First-principles data

Q: What does PBE0-D3(BJ)//ωB97X-D3(BJ) give for the gas-phase ion-pair formation e⁻ + MgCpH → MgCp⁺ + H⁻ + e⁻ (remark: not checked against measurements)?
A: The thermodynamic energy threshold E_thr at 0 K is 8.89 eV.

Task: estimate the hybrid DFT (HSE06) result for tetragonal P42/nmc ZrO2 (no applied stress or strain) (remark: not checked against measurements).
Answer: average high-frequency dielectric constant ε∞ 4.74

Task: estimate the RPBE//rev-vdW-DF2 result for the reaction SiCl3I(a) → SiCl2I(a) + Cl(a) on IrSi(011), Si termination, b < a < c axis convention (remark: further bonds break past the saddle).
Answer: apparent activation energy relative to the gas-phase reactant 1.24 eV

Task: estimate the DFT (LDA) result for polar orthorhombic (Pca21) HfO2 with Zr on 50% of the cation sites, with the dopants filling adjacent cation planes in turn, normal to the polar phase's a axis (stress-free, Hf16Zr16O64 cell) (remark: not checked against measurements).
Answer: average high-frequency dielectric constant ε∞ 5.33

Task: estimate the transition-state theory on ωB97M-V//PBE0-D3(BJ) result for the gas-phase reaction TaF4(NHMe) → TaHF4 + HN=CH2 (remark: not checked against measurements; the saddle lies below the separated products).
Answer: log10 of the HPL rate constant k∞ in s⁻¹ at 200 °C -9.0, log10 of the HPL rate constant k∞ in s⁻¹ at 300 °C -5.1 and log10 of the HPL rate constant k∞ in s⁻¹ at 400 °C -2.4

Task: estimate the LAK on r2SCAN geometries result for an In atom (bonded to 6 O at 2.07 to 2.44 Å) in a-InGaZnO (In:Ga:Zn = 2:2:1) (melt-quench model no. 4, without defects) (remark: such values missed their lab check, which had only other elements; a learned potential made the glass).
Answer: nuclear quadrupole interaction constant C_Q(¹¹⁵In) 374 MHz

Q: What does ωB97M-V//ωB97X-D3(BJ) give for gaseous Si(NHMe) (name: (methylamido)silicon)?
A: The Si 3p component of the MO emptied upon vertical ionization is 95 % and the √⟨r²⟩ of the orbital emptied upon vertical ionization is 1.7 Å.

Task: estimate the rev-vdW-DF2 on r2SCAN+rVV10 geometries result for the reaction Si-Si + H2O → Si-OH + H-Si of one molecule with one Si-Si bond in non-crystalline SiC hydrogenated to 42 at.% H (cell formula Si40C44H60) (at a single typical bond 2.31 Å long, where the attacked atom has 1 Si–H, 2 Si–C and 1 Si–Si bonds and the leaving atom has 2 Si–C and 2 Si–Si, its back-bonds at 103°, 113° and 114° to the reacting bond) (remark: barely checked against measurements; the glass is a bond-switching model; other bonds change too; probably about 0.2 eV too low, to judge by coupled cluster on molecules).
Answer: E(TS) − E(free molecule) − E(empty glass) 2.30 eV and ETS − E(lowest state of the molecule beside the bond) 2.48 eV

Task: estimate the RPBE//r2SCAN+rVV10 result for the etch step (*N)3SiF + HF(g) + H2O(g) → (*N)2SiF2 + *NH + H2O(g) (HF breaking the Si-N back bond, with H2O as the proton's relay) on amorphous Si3N4 with 4.3 NH2 and 4.3 NH per nm² (at the Si that starts bonded to F at 1.61, N at 1.74, N at 1.74 and N at 1.75 Å, whose 1.74 Å bond breaks, 1.16 nm² cell) (remark: not checked against measurements; one patch of a glass that a learned potential made; one site of one small amorphous model; the surface is metastable, as it has a lower form).
Answer: coadsorption energy E_coads of both reactant molecules (negative = bound) -0.58 eV

Task: estimate the ωB97M-V//ωB97X-D3(BJ) result for the gas-phase dissociative electron attachment e⁻ + AsHF2 → AsHF + F⁻ (remark: not checked against measurements).
Answer: thermodynamic energy threshold E_thr at 0 K 1.28 eV

Task: estimate the LAK on r2SCAN geometries result for a Ga atom (bonded to 4 O; 2.95 Å from the defect) at an O vacancy holding one H (charge +1; as H on metal; the missing O was bonded to 2 Ga and 1 Zn; nearest metals Ga at 1.9 Å, Ga at 2.0 Å, Ga at 3.2 Å, Ga at 3.3 Å and Zn at 3.5 Å) in a-Ga-Zn-O (cation ratio Ga:Zn = 5:1) (remark: such values missed their lab check; a learned potential made the glass).
Answer: NQCC C_Q for Ga-71 -10.3 MHz

Q: What does scalar-relativistic PBE0 give for an isolated neutral Ti–Bi atom pair (head-on impact, CM-frame energies, lowest electronic state obtained) (remark: not checked against measurements; lacks spin-orbit coupling, which matters here)?
A: The r_min at 1 eV is 2.062 Å, the r_min at 3 eV is 1.945 Å, the r_min at 10 eV is 1.731 Å, the r_min at 30 eV is 1.479 Å and the r_min at 100 eV is 1.176 Å.

Q: What does ωB97X-D3(BJ) give for gaseous TaCl(OMe)⁺ (triplet, cation of: chloro(methoxo)tantalum)?
A: The zero-point vibrational energy (ZPVE) is 1.179 eV, the min. harmonic vib. freq. is 47 cm-1 and the highest ν_harm is 3209 cm-1.

Task: estimate the r2SCAN+rVV10 result for the etch step (*Ge)2SiF2 + HF(g) → (*Ge)SiF3 + *GeH (HF breaking the Si-Ge back bond; once the site has reacted with 1 F2; Ge in place of two of the site's Si neighbours) on Si(100)-(2×1) surface with every surface dimer terminated by one F per atom (1.18 nm² supercell).
Answer: interatomic Si-F distance in the activated complex (bond made by the reaction) 1.80 Å, interatomic Ge-H distance in the activated complex (bond made by the reaction) 1.88 Å, F-H separation at the saddle point (bond broken in the reaction) 1.10 Å, Si-Ge separation at the saddle point (bond broken in the reaction) 2.85 Å and minimum possible magnitude of the TS imaginary frequency 608 cm-1

Task: estimate the r2SCAN + T-matrix and Boltzmann transport result for Sn on Si's site in zinc-blende GeSi (F-43m) (ordered model, neutral, 1e20 defects/cm³) (remark: this method missed its lab check; the real, disordered material conducts heat much less well).
Answer: mode-averaged phonon-defect scattering rate at ν = 0.5 THz 0.017 ns⁻¹, mode-averaged phonon-defect scattering rate at ν = 1 THz 0.37 ns⁻¹, mode-averaged phonon-defect scattering rate at ν = 1.5 THz 3.8 ns⁻¹, mode-averaged phonon-defect scattering rate at ν = 2 THz 74 ns⁻¹, mode-averaged phonon-defect scattering rate at ν = 3 THz 61 ns⁻¹ and mode-averaged phonon-defect scattering rate at ν = 4 THz 39 ns⁻¹

Q: What does DFT (PBEsol) give for polar orthorhombic ZrO2 (space group 29) with cation-site Ba at 6.25% and compensating O vacancies on 3.12% of the O sublattice (ε_biax = +2%, (001) film, one Zr30Ba2O62 SQS, monodomain, axes: 1 long, 3 along P (P = 0 in fluorite)) (remark: not checked against measurements)?
A: The out-of-plane d33,f of a substrate-clamped film is -11.39 pm/V.

Task: estimate the r2SCAN on r2SCAN+rVV10 geometries result for a Xe atom (bonded to Ti of the surface) of reacted XeF2 (split into Xe (on Ti) and 2 × F (on Ti)) on TiN(100) (clean surface) (surface coverage 0.86 nm⁻²) (remark: other products may be lower).
Answer: Xe Bader charge (ground state) 0.03 e

Task: estimate the r2SCAN+rVV10 result for the reaction Si-N + NH3 → Si-NH2 + H-N of one molecule with one Si-N bond in amorphous SiOCN with 11% H (modelled as Si40O40N18C10H14) (at one 1.75 Å bond picked for a low transition state and for a low product, with the attacked Si bonded to 2 O and 2 N, and the leaving N to 3 Si at angles of 125° and 126° to the bond) (remark: this method missed its lab check on reaction energies; the glass is a bond-switching model).
Answer: ΔG_rxn (25 °C, each gas at 1 bar) -0.57 eV, ΔG_rxn (400 °C, each gas at 1 bar) 0.01 eV and ΔG_rxn (900 °C, each gas at 1 bar) 0.71 eV

Q: What does optB88-vdW//rev-vdW-DF2 give for splitting of chemisorbed Al(CH3)Br into adsorbed Al(CH3) and a bromine adatom on Al-terminated Al3Ta(110) (remark: this method puts whole depositions too far uphill)?
A: The ΔE_rxn (species adsorbed separately) is 0.41 eV.

Q: What does a collision-limit estimate on ωB97M(2)//PBE0-D3(BJ) give for the gas-phase reaction ReCp(CO)2(PF3) → ReCp(CO)2 + PF3 (remark: not checked against measurements)?
A: The upper bound on log10(k∞/s⁻¹) at 200 °C is -13.5, the upper bound on log10(k∞/s⁻¹) at 300 °C is -7.8 and the upper bound on log10(k∞/s⁻¹) at 400 °C is -3.9.

Task: estimate the r2SCAN+rVV10 result for a tetragonal P4mm PbTiO3(001) ferroelectric capacitor with Pt(001) electrodes under short-circuit boundary conditions (17 cation planes thick, ending in PbO, fcc Pt strained to fit the film, single domain, with Ba in place of all the outermost cations at its top interface, polarized away from the top interface, planes counted from the interface that the polarization points away from) (remark: not checked against measurements; an interface reacted).
Answer: out-of-plane polar offset Δz(cation–anion) at cation plane 7 0.42 Å, out-of-plane polar offset Δz(cation–anion) at cation plane 8 0.31 Å, out-of-plane polar offset Δz(cation–anion) at cation plane 9 0.42 Å, out-of-plane polar offset Δz(cation–anion) at cation plane 10 0.32 Å, out-of-plane polar offset Δz(cation–anion) at cation plane 11 0.42 Å and out-of-plane polar offset Δz(cation–anion) at cation plane 12 0.31 Å

Q: What does a collision-limit estimate on ωB97M-V//PBE0-D3(BJ) give for the gas-phase reaction SnCl4(OH2) → SnCl4 + H2O (remark: not checked against measurements)?
A: The upper bound on log10(k∞/s⁻¹) at 200 °C is 13.0.

Q: What does scalar-relativistic r2SCAN give for an isolated neutral Xe–Os atom pair (minimum-energy electronic state among those found)?
A: The HOMO energy at 0.4 Å is -3.54 eV, the HOMO energy at 0.45 Å is -6.15 eV, the HOMO energy at 0.5 Å is -6.30 eV, the HOMO energy at 0.6 Å is -2.53 eV, the HOMO energy at 0.7 Å is -3.87 eV and the HOMO energy at 0.8 Å is -4.59 eV.

Task: estimate the RPBE on r2SCAN geometries result for Al diffusion by exchange with a vacancy in tetragonal WSi2 (tungsten disilicide) (I4/mmm, no. 139) (substitutional on the Si site, paired with V_Si) (remark: the same calculation in r2SCAN missed its lab check; may not be converged with the cell's size).
Answer: Q at fixed vacancy concentration 0.75 eV

Q: What does ωB97X-D3(BJ) give for the proton-transfer transition state of the gas-phase ligand exchange TiBr4 + (CH3)2NNH2 → Ti(CH3N(CH3)NH)Br3 + HBr (singlet PES)?
A: The Ti-Br distance (breaking bond) is 3.72 Å, the Mayer bond order (MBO) of the Ti–Br bond being broken is 0.11, the H-N distance (breaking bond) is 1.16 Å, the Mayer bond order (MBO) of the H–N bond being broken is 0.56, the d(Ti–N) of the forming bond is 2.01 Å and the Mayer bond order of the incipient Ti···N bond is 1.18.

Q: What does rev-vdW-DF2 give for *SiHCl2 → *SiCl2 + *H on the Co/Si-terminated CoSi(100) facet (remark: this method missed its lab check; the top lies below the separated reactants or products)?
A: The energy barrier for the surface reaction from the adsorbed initial state is 0.20 eV.

Q: What does DFT (PBEsol) give for rutile TiO2 ((111) film strained 50% of the way to the lattice of RhO2, space group Imma) (remark: not checked against measurements)?
A: The lowest Γ-point optical phonon frequency (24-atom cell, no LO-TO splitting) is 21 cm-1 and the ω_max(Γ) (optical modes, 24-atom cell, no LO-TO splitting) is 809 cm-1.

Q: What does HSE06-D3//r2SCAN+rVV10 give for CoCp2 adsorbed on dried amorphous SiO2, with strained, exposed Si and 1.4 free OH per nm² (coverage 0.69 per nm², intact) (remark: the same calculation in r2SCAN+rVV10 missed its lab check; one small patch, and a learned potential made the glass; the surface is metastable, as it has a lower form)?
A: The binding energy to the surface (negative if bound) is -0.87 eV.

Q: What does PBEsol + Boltzmann transport with a constant mean free path give for hexagonal barium copper antimonide BaCuSb (P63/mmc, no. 194) (structure optimized with r2SCAN) (remark: not checked against measurements; without dispersion, so weakly bound layers or chains may lie too far apart; it has a gap, or nearly one, in some functional, so may be no metal)?
A: The orbital contribution to the transverse MR ratio (3-axis avg., B·λ = 100 T·nm) is 1.9 %, the orbital contribution to the transverse MR ratio (3-axis avg., B·λ = 1000 T·nm) is 130 %, the longitudinal orbital magnetoresistance Δρ/ρ at Bℓ = 100 T nm, averaged over three axes is 0.075 % and the longitudinal orbital magnetoresistance Δρ/ρ at Bℓ = 1000 T nm, averaged over three axes is 1.8 %.

Q: What does LAK on r2SCAN+rVV10 geometries give for 2H-WS2:Cl (P63/mmc, [Cl] = 7.7×10²⁰ cm⁻³, 2.08% of S sites) (bulk layered structure, periodically repeated neutral impurities, r2SCAN+rVV10 lattice of the pure host, spin-orbit coupling not included) (remark: not checked against measurements; its carriers are neither clearly free nor bound)?
A: The energy of the conduction valley at 0.25 of the way from K to H relative to the band edge (undoped host) is 0.163 eV and the change on doping in the energy of the conduction valley at 0.25 of the way from K to H relative to the band edge is 0.086 eV.

Task: estimate the r2SCAN with semicore states result for a Ga atom (bonded to 4 O at 1.80 to 1.85 Å) in low-density amorphous InGaZnO4 (4.75 g/cm³) (melt-quench model no. 3, without defects) (remark: such values missed their lab check; a learned potential made the glass).
Answer: NQCC C_Q for Ga-71 16.5 MHz

Task: estimate the RPBE on rescaled r2SCAN geometries result for a free-standing (0001) nanofilm (thickness 1.71 nm) of hexagonal Ru (ruthenium) (P63/mmc, no. 194) (8 atomic layers thick, top surface covered by an ordered hydrogen overlayer at 7.9 atoms nm⁻²) (remark: not checked against measurements).
Answer: adsorption energy per H atom relative to ½ H2 (negative = bound, no ZPE) -0.47 eV